Simulation summary

According to rSCAN, NiW (No. 123) (under biaxial strain of +0.8% in the (001) plane) has a mean density of states in a window of roughly ±0.2 eV centred on E$_F$ of 0.826 states/eV per atom, a ⟨v$_F$⟩ of 4.393 10⁵ m/s, a strain energy of 1.892 meV/atom and an average of the two in-plane principal stresses (tension taken as positive) of 3.136 GPa.
At the PBE level, half-Heusler PtSnTi shows a minimum optical phonon frequency ω$_{min}$ at the Γ point (imaginary modes negative) of 175.3 cm-1, a mean electronic dielectric constant ε$_∞$ of 20.70, a static refractive index n(0) averaged over directions of 4.550 and a signed birefringence (n$_ε$ − n$_ω$) of 0.000.